Calculated properties

tetragonal Mn1 V1 Zn1 (I4mm, #107) by DFT-LDA → density of states within about 0.2 eV of the Fermi level 0.619 states/eV per atom, mean Fermi velocity 1.429 10⁵ m/s
Ba2ZnSeO6 (Fm-3m), +2.4% biaxial strain in the (001) plane, other dimensions held by DFT (PBEsol) → energy relative to the unstrained cell 11.07 meV/atom, mean in-plane stress, positive in tension 5.306 GPa
monoclinic K3 La3 S3 Se1 Te2 (Cm, #8) by BEEF-vdW → calculated band gap 2.12 eV
orthorhombic Ba2 Na1 Sr1 (Cmmm, #65), at the lattice parameters of Ba2SrCa by r2SCAN meta-GGA (remark: doubtful) → mean Fermi velocity 2.747 10⁵ m/s
orthorhombic Ge1 Ti1 (Imm2, #44), at the lattice parameters of SnGe by DFT-LDA → magnetic moment 0.55 μB/atom
trigonal Ca3 S2 Te1 (P-3m1, #164), biaxially strained by -1.5% in the (0001) plane by HSE06 hybrid DFT → calculated smallest direct gap 2.844 eV
orthorhombic Ge1 Sc1 (Cmcm, #63) by r2SCAN meta-GGA → longest distance from Ge to its first shell of neighbours 3.037 Å
orthorhombic La1 Mo2 N6 Y1 (Amm2, #38) by DFT (PBEsol) → lowest optical phonon at the zone centre (negative if imaginary) 83.98 cm⁻¹